* Sc4AuGeC2 in P-6m2: r²SCAN real part of the dielectric function at 633 nm 6.3, imaginary part of the dielectric function at 633 nm 24
* rhombohedral Y₂Ga₃Al₃ intermetallic in R3̄m: r²SCAN real part of the dielectric function at 633 nm -9.4, imaginary part of the dielectric function at 633 nm 32